Calculated properties

crystal, space group, system, method, remark, B_0 [GPa]
Zn4S3Se, #115, -, DFT (PBEsol), -, 75
Rb2SrZn2S4, #12, on the lattice of Cs2SrZn2S4, PET-MAD-S 1.6 (machine-learned potential), -, 18
Co2BO3F, R-3c, -, r2SCAN meta-GGA, not the ground state, 87
Rh4Ir, R-3m, -, DFT (PBEsol), -, 315
NbSb, P213, -, r2SCAN meta-GGA, -, 143
C7H6ClN3O4S2, P1, -, r²SCAN+D3(BJ), -, 18
TaPtNi2, P4/mmm, -, SevenNet-l3i5 (machine-learned potential), -, 224
Ru2MoAl7Co, Cm, -, r2SCAN meta-GGA, -, 160
B2 NiHf, #221, -, r2SCAN meta-GGA, -, 162
MnFe3PdPt5, Pmm2, on the lattice of MnFe3PdNi5, r2SCAN meta-GGA, doubtful: it relaxed to a cell whose proportions differ from the given one's by over 8%, 484
ZnPo, #216, -, r2SCAN meta-GGA, -, 42
Sc2GeTe, #164, -, MACE-MPA-0 (machine-learned potential), -, 62
Pd2Si3, P63/mmc, on the lattice of Pd2Ge3, PET-OMAD-S (machine-learned potential), -, 89
CoNi2, #164, -, EAM (force field), -, 180
NpI3, P63/m, -, PET-OMat-S+D3(BJ) (machine-learned potential), not the ground state, 28
TaAu2, Immm, -, PET-OMat-S (machine-learned potential), -, 187
CuNb2Sb3, #115, -, SOGGA, -, 141
AuCoS2, #194, -, MACE-MPA-0 (machine-learned potential), -, 92
NbSn2Te3SSe2, #8, -, r²SCAN+D3(BJ), -, 27
TaCo5, C2/m, -, DFT (PBEsol), -, 240
rock-salt NpS, -, -, PET-OMat-S (machine-learned potential), -, 84
PbGe2SeTe2, #8, -, PET-OMat-S (machine-learned potential), -, 31
Nb6Au7, R-3m, -, PET-OMat-S (machine-learned potential), -, 168
MnNiSn, #216, -, PET-OMat-S (machine-learned potential), -, 94
La4Ga3, #148, -, r2SCAN meta-GGA, -, 41
CsKNaAs, P-3m1, on the lattice of CsKNaP, SevenNet-l3i5 (machine-learned potential), -, 20
Pb3HfTi2O9, #6, -, MACE-MPA-0 (machine-learned potential), -, 59
Rh3Mg2In, #123, on the lattice of Rh3Zn2In, r2SCAN meta-GGA, -, 191
Be5STe4, Imm2, -, PET-OMat-S+D3(BJ) (machine-learned potential), -, 66
Ba2UCoO6, #225, -, DFT (PBEsol), -, 130
GaB2NP2, #156, -, HSE06 hybrid DFT, -, 174
ZnSnBi2, #123, -, PET-OMat-S (machine-learned potential), -, 46